{"formula": "CFeRuSe", "case": "2D sheet", "xc": "GGA-PBEsol", "nearest-neighbor distance averaged over all atoms [Å]": 2.101, "thickness between the outermost atoms [Å]": 5.343, "cell parameter a [Å]": 2.813, "unit-cell edge length b [Å]": 5.228, "average distance from the Se site to its 6 nearest neighbors [Å]": 2.607}
{"formula": "Hf3ZrO8", "sg": "Amm2", "case": "+1.6% biaxial strain in the (001) plane, other dimensions held", "xc": "GGA-PBE", "nearest-neighbor distance averaged over all atoms [Å]": 2.080, "smallest first-neighbour distance of oxygen [Å]": 2.075, "maximum first-shell O–neighbour separation r_max [Å]": 2.093}
{"formula": "orthorhombic intermetallic WMo", "sg": "Cmmm", "case": "(001) in-plane biaxial strain of +2%, no out-of-plane cell relaxation", "xc": "GGA-PBE", "nearest-neighbor distance averaged over all atoms [Å]": 2.762, "smallest first-neighbour distance of molybdenum [Å]": 2.756, "maximum first-shell Mo–neighbour separation r_max [Å]": 2.805}
{"formula": "VReSe4", "case": "sheet, on the lattice of VReS4", "xc": "r²SCAN", "nearest-neighbor distance averaged over all atoms [Å]": 2.446, "thickness between the outermost atoms [Å]": 3.338, "average distance from the Se site to its 3 nearest neighbors [Å]": 2.458}
{"formula": "α-NaAlO2", "sg": "R-3m", "case": "+1% uniaxial strain along [1-100], other dimensions held", "xc": "GGA-PBE", "nearest-neighbor distance averaged over all atoms [Å]": 2.060, "smallest first-neighbour distance of aluminum [Å]": 1.957, "maximum first-shell Al–neighbour separation r_max [Å]": 1.972}
{"formula": "hexagonal scandium gallium aluminum oxide (Sc2GaAlO6)", "sg": "P-6m2", "case": "(10-10) in-plane biaxial strain of +1.5%, no out-of-plane cell relaxation", "xc": "GGA-PBEsol", "nearest-neighbor distance averaged over all atoms [Å]": 1.958, "smallest first-neighbour distance of aluminum [Å]": 1.880, "maximum first-shell Al–neighbour separation r_max [Å]": 1.897}
{"formula": "RuCoNi2Si8", "sg": "R3m", "case": "+1.5% shear strain between [1-100] and [0001]", "xc": "GGA-PBEsol", "nearest-neighbor distance averaged over all atoms [Å]": 2.309, "smallest first-neighbour distance of nickel [Å]": 2.304, "maximum first-shell Ni–neighbour separation r_max [Å]": 2.390}
{"formula": "hexagonal CMnMoN", "sg": "P-6m2", "case": "+1.12% shear, axes [0001] and [1-100]", "xc": "GGA-PBEsol", "nearest-neighbor distance averaged over all atoms [Å]": 2.060, "smallest first-neighbour distance of nitrogen [Å]": 2.073, "maximum first-shell N–neighbour separation r_max [Å]": 2.117}